Formula & Symmetry & System & Functional & Calculated smallest direct gap [eV] & Energy relative to the unstrained cell [meV/atom] & Mean in-plane stress, positive in tension [GPa] \\
\hline
ordered Mg$_{0.5}$Hg$_{0.5}$S$_{0.25}$Se$_{0.75}$ & P3m1, #156 & -3% equibiaxial strain in (10$\bar{1}$0), other strain components zero & HSE06 & 1.029 & 18.41 & -3.843 \\